First-principles data

## bare Si(100), with buckled dimers (p(2×2)), one impact of a neutral 50 eV Xe atom, incident along the normal, aimed at a point 0.1 Å from the highest Si atom, on a line that passes 0.10 Å from Si at the top and 1.82 Å from Si 1.4 Å below the top, slab at 0 K, at the moment of the greatest force on the projectile
RPBE on r2SCAN geometries results
remark: not checked against measurements; one trajectory, not a mean
potential energy with respect to the substrate at rest and the projectile at infinite separation: 8.89 eV